r2SCAN run on CuZr4Hf (P4/mmm) finished: worst-axis resistivity scaling figure of merit ρ_0 × λ = 21.5 ×10⁻¹⁶ Ω m²
r2SCAN run on RbNaN4 (I41/amd) finished: worst-axis resistivity scaling figure of merit ρ_0 × λ = 100 ×10⁻¹⁶ Ω m², current spin polarisation P = 4 %
r2SCAN run on GaIr3Sc4 (P4/mmm) finished: worst-axis resistivity scaling figure of merit ρ_0 × λ = 23.6 ×10⁻¹⁶ Ω m², current spin polarisation P = 33 %
r2SCAN run on Nb6NiC4 (Cmcm) finished: worst-axis resistivity scaling figure of merit ρ_0 × λ = 34.7 ×10⁻¹⁶ Ω m²